{"formula": "ZrLa2N3", "sg": "P-3m1", "xc": "DFT-r2SCAN", "resistivity at 300 K [μΩ cm]": 25.1}
{"formula": "BaAu3", "sg": "R-3m", "xc": "DFT-r2SCAN", "resistivity at 300 K [μΩ cm]": 26.1}
{"formula": "SnMoTa3P3", "sg": "Amm2", "case": "cell parameters taken from Ta3MoAsP3", "xc": "DFT-PBEsol", "resistivity at 300 K [μΩ cm]": 71.5}
{"formula": "copper(II) oxide (CuO)", "sg": "P42/mmc", "case": "ε_[001] = -1.2%, uniaxial", "xc": "DFT-PBEsol", "resistivity at 300 K [μΩ cm]": 33.3}